Calculated properties

At the r²SCAN level, a neutral vacant Ni site (VNi) in Ni<sub>2</sub>SrSi (Pmmn) (relative to the pure elements, supercell of 32 atoms) shows a formation energy of 1.13 eV. According to PET-OMAD-S (machine-learned potential), a neutral native Ga interstitial (Ga<sub>i</sub>) in GaPd<sub>2</sub>Sc<sub>2</sub> (Immm) (relative to the pure elements, supercell of 30 atoms) has a formation energy of -0.13 eV. At the HSE06 level, a neutral vacant Ge site (VGe) (5-fold site) in ZnAu<sub>4</sub>Sr<sub>2</sub>Ge<sub>3</sub> (P-4m2) (relative to the pure elements, supercell of 30 atoms) (remark: doubtful: it includes the strain energy of another functional's geometry) shows a formation energy of 1.01 eV. At the PET-OMat-S (machine-learned potential) level, a neutral interstitial H atom (H<sub>i</sub>) in ScYAs<sub>2</sub>O<sub>8</sub> (I-4m2) (relative to the pure elements, supercell of 36 atoms) shows a formation energy of 0.34 eV. At the MACE-MPA-0 (machine-learned potential) level, a neutral vacant Nb site (VNb) in NbHfLaN<sub>3</sub> (P2<sub>1</sub>/m) (relative to the pure elements, supercell of 24 atoms) shows a formation energy of 2.78 eV. According to LDA, a neutral Ge antisite on the Si site (GeSi) (next to 3 Ge and 1 Si) in ordered Si<sub>0.5</sub>Ge<sub>0.5</sub> (P2<sub>1</sub>/m) (germanium-rich, 48 atoms/cell) (remark: doubtful: it includes the strain energy of another functional's geometry) has a formation energy of -0.02 eV. At the PBEsol level, a neutral interstitial H atom (H<sub>i</sub>) in Al<sub>3</sub>NiRu<sub>2</sub>U<sub>3</sub> (P31m) (relative to the pure elements, supercell of 27 atoms) shows a formation energy of -0.22 eV. According to SevenNet-0 (machine-learned potential), a neutral O vacancy in Y3ZrO (Pm-3m) (40-atom cell, from the pure elements) has a formation energy of 6.23 eV. According to r²SCAN, a neutral vacant Pt site (VPt) (site 2 of 5) in Pd<sub>7</sub>Pt<sub>5</sub> (Cm) (palladium-rich, 36 atoms/cell) has a formation energy of 1.04 eV. According to HSE06, a neutral vacant Cu site (VCu) in CuNiZr<sub>4</sub> (P4/mcc) (relative to the pure elements, supercell of 24 atoms) (remark: doubtful: it includes the strain energy of another functional's geometry) has a formation energy of 1.07 eV. According to PBEsol, a neutral vacant Na site (VNa) in NaICl<sub>2</sub> (R-3m) (relative to the pure elements, supercell of 28 atoms) has a formation energy of 3.39 eV. At the HSE06 level, a neutral interstitial Ne atom (Ne<sub>i</sub>) in Hf<sub>3</sub>N (P6<sub>3</sub>22) (hafnium-rich, 24 atoms/cell) (remark: doubtful: it includes the strain energy of another functional's geometry) shows a formation energy of 5.30 eV. According to LDA, a neutral vacant W site (Va<sub>W</sub>) (site 2 of 3) in VW<sub>3</sub>S<sub>5</sub>Se<sub>3</sub> (P3m1) (relative to the pure elements, supercell of 36 atoms) (remark: doubtful: it includes the strain energy of another functional's geometry) has a formation energy of 6.01 eV. According to SevenNet-l3i5 (machine-learned potential), a neutral vacant N site (VN) (site 3 of 3) in In<sub>6</sub>N<sub>5</sub>As (Cm) (relative to the pure elements, supercell of 36 atoms) has a formation energy of 0.82 eV. According to HSE06, a neutral vacant Zn site (VZn) (site 1 of 3) in Zn<sub>3</sub>Cd<sub>4</sub>MgO<sub>8</sub> (P3m1) (relative to the pure elements, supercell of 48 atoms) (remark: doubtful: it includes the strain energy of another functional's geometry) has a formation energy of 6.56 eV. At the TM level, a neutral Sb antisite on the Sc site (SbSc) in HfScSb (P4/nmm) (relative to the pure elements, supercell of 24 atoms) (remark: doubtful: it includes the strain energy of another functional's geometry) shows a formation energy of 2.41 eV. At the r2SCAN+SOC level, a neutral vacant Sr site (VSr) in Cu<sub>4</sub>SrAs<sub>2</sub> (P4<sub>2</sub>/mnm) (relative to the pure elements, supercell of 28 atoms) (remark: doubtful: it includes the strain energy of another functional's geometry) shows a formation energy of 3.43 eV. According to PBEsol, a neutral vacant O site (VO) (site 5 of 5) in Lu<sub>2</sub>Si<sub>2</sub>O<sub>7</sub> (P2<sub>1</sub>/m) (relative to the pure elements, supercell of 44 atoms) has a formation energy of 5.83 eV. At the r²SCAN level, a neutral vacant Nb site (VNb) in Heusler AlCo<sub>2</sub>Nb (Fm-3m) (relative to the pure elements, supercell of 32 atoms) shows a formation energy of 4.37 eV. At the PET-MAD-S 1.6 (machine-learned potential) level, a neutral P antisite on the Sb site (PSb) in B<sub>4</sub>PAs<sub>2</sub>Sb (Cm) (relative to the pure elements, supercell of 48 atoms) (remark: doubtful: the cell isn't fully relaxed) shows a formation energy of -1.61 eV. According to SOGGA, a neutral Ni antisite on the Ga site (NiGa) (11-fold site) in Ga<sub>8</sub>Ni<sub>6</sub>Mg (R-3) (relative to the pure elements, supercell of 30 atoms) (remark: doubtful: it includes the strain energy of another functional's geometry) has a formation energy of 1.31 eV. According to MACE-MPA-0 (machine-learned potential), a neutral vacant Mo site (VMo) (site 4 of 5) in Mo<sub>10</sub>Ta (C2/m) (tantalum-rich, 33 atoms/cell) has a formation energy of 3.10 eV. According to HSE06, a neutral vacant Mo site (VMo) (site 1 of 2) in Co<sub>3</sub>Ru<sub>3</sub>Mo<sub>2</sub> (P-6m2) (relative to the pure elements, supercell of 24 atoms) (remark: doubtful: it includes the strain energy of another functional's geometry) has a formation energy of -3.52 eV. At the r²SCAN level, a neutral vacant C site (VC) (next to 1 Nb, 1 Ta and 4 Ti) in NbTaTi<sub>2</sub>C<sub>4</sub> (I4/mmm) (relative to the pure elements, supercell of 32 atoms) shows a formation energy of 0.92 eV.